Simulation summary

Within r2SCAN+D3(BJ)-ATM, AsNa₆PS₈ (space group Pm) (remark: doubtful) is found to have a CBM effective mass of 2.08 m₀.
Within PBEsol, ordered PbS₀.₄Se₀.₆ (space group I4/mmm) (remark: doubtful: the gap is so narrow that the bands may be inverted) is found to have a CBM effective mass of 0.11 m₀.
Within r²SCAN, Al₂AsCuSe₂ (space group I-4m2) is found to have a CBM effective mass of 0.21 m₀.
CaGaH5 (space group F-43m) was studied in TASK, where its CBM effective mass equals 0.47 m₀.
Mg2Pb2PAs3 (space group C2) was studied in HSE06, where its CBM effective mass equals 0.06 m₀.
TaAsO5 (space group P4/n) was studied in LDA, where its CBM effective mass equals 0.65 m₀.
F₄PbSr (space group R-3m) was studied in PBEsol+D3, where its CBM effective mass equals 0.59 m₀.
Within SCAN+rVV10, Cl₄KRbRuSe₂ (space group I-4m2) (remark: doubtful: the gap is so narrow that the bands may be inverted) is found to have a CBM effective mass of 0.63 m₀.
BGa3Al4N8 (space group P3m1) was studied in PBEsol, where its CBM effective mass equals 0.28 m₀.
Rb2SCl6 (space group Fm-3m) was studied in mTASK, where its CBM effective mass equals 0.81 m₀.
Within MVS, Cd₃SSeTe (space group Imm2) is found to have a CBM effective mass of 0.17 m₀.
Within r²SCAN, YInSc2Al2N6 (space group Cm) is found to have a CBM effective mass of 0.46 m₀.
BaBr₂Ca₂I₄ (space group C2) was studied in TASK (remark: doubtful), where its CBM effective mass equals 1.00 m₀.
CsKS (space group P4₂/mmc) was studied in SG4, where its CBM effective mass equals 0.37 m₀.
PRbZn (space group P-6m2) was studied in r²SCAN, where its CBM effective mass equals 0.18 m₀.
Within PBEsol, stannite Cu2ZnSiS4 (space group I-42m) is found to have a CBM effective mass of 0.20 m₀.
Within r²SCAN, CrP2 (space group P63/mmc) is found to have a CBM effective mass of 0.61 m₀.
Within rev-vdW-DF2, MgPb₂S₃ (space group P-3m1) is found to have a CBM effective mass of 0.28 m₀.
Cd3ZnS3Se (space group R3m) was studied in PBEsol, where its CBM effective mass equals 0.11 m₀.
ordered Cs₀.₅Rb₀.₅In₀.₅Ga₀.₅O₂ (space group I-4) was studied in AM05, where its CBM effective mass equals 0.35 m₀.
CrCu₂S₄ (space group I-42m) was studied in M11-L, where its CBM effective mass equals 1.82 m₀.
Within MS-PBEl, GeMg₂Se₄ (space group I-42m) is found to have a CBM effective mass of 0.81 m₀.
Within r²SCAN, MgPbSSe (space group P-4m2) is found to have a CBM effective mass of 0.48 m₀.
Y4AlGaN6 (space group C2/m) was studied in optB88-vdW, where its CBM effective mass equals 0.34 m₀.